Calculated properties

At the rVV10 level, AgBrCl [P2₁/m] (+1% uniaxial strain along [010]) shows a density of states within about 0.2 eV of the Fermi level of 0.701 states/eV per atom, an energy relative to the unstrained cell of 0.319 meV/atom and a uniaxial stress, positive in tension of 0.393 GPa.
At the DFT-HSE06 level, GaB3As2BiSb [Cm] shows a density of states within about 0.2 eV of the Fermi level of 0.021 states/eV per atom.
At the HISS level, MoWGe₂Si₂ [Cmmm] shows a density of states within about 0.2 eV of the Fermi level of 0.051 states/eV per atom.
At the DFT-HSE06 level, D022 TaNi₃ (-1.2% biaxial strain in the (001) plane) shows a density of states within about 0.2 eV of the Fermi level of 0.250 states/eV per atom, a mean Fermi velocity of 6.464 10⁵ m/s, an energy relative to the unstrained cell of 4.278 meV/atom and a mean in-plane stress, positive in tension of -4.742 GPa.
At the DFT-HSE06 level, Ta2ZrWC3 [R3m] shows a density of states within about 0.2 eV of the Fermi level of 0.274 states/eV per atom.
According to SOGGA, infinite-layer CaCuO₂ (+3% biaxial strain in the (100) plane) has a density of states within about 0.2 eV of the Fermi level of 0.179 states/eV per atom, a mean Fermi velocity of 6.630 10⁵ m/s, an energy relative to the unstrained cell of 13.32 meV/atom and a mean in-plane stress, positive in tension of 6.140 GPa.
According to vdW-DF-cx, Ni₃Sn [P6₃/mmc] (-0.8% biaxial strain in the (10-10) plane) has a density of states within about 0.2 eV of the Fermi level of 0.573 states/eV per atom.
At the HSE12s level, Pb [Fm-3m] shows a density of states within about 0.2 eV of the Fermi level of 0.423 states/eV per atom and a mean Fermi velocity of 16.86 10⁵ m/s.
At the DFT-HSE06 level, Sn₅GeSi₃C [Cm] (-3% biaxial strain in the (001) plane) shows a density of states within about 0.2 eV of the Fermi level of 0.040 states/eV per atom, an energy relative to the unstrained cell of 18.57 meV/atom and a mean in-plane stress, positive in tension of -4.144 GPa.
According to DFT (LDA), MgCdPb₂Sb₄ [I4̄] has a density of states within about 0.2 eV of the Fermi level of 0.095 states/eV per atom.
At the DFT-r2SCAN level, CaRhNiSi₂ [I4̄m2] (-1.2% uniaxial strain along [110]) shows a density of states within about 0.2 eV of the Fermi level of 0.537 states/eV per atom, an energy relative to the unstrained cell of 1.215 meV/atom and a uniaxial stress, positive in tension of -1.941 GPa.
At the WC level, CaCo₂SiGe [I4mm] shows a density of states within about 0.2 eV of the Fermi level of 0.438 states/eV per atom.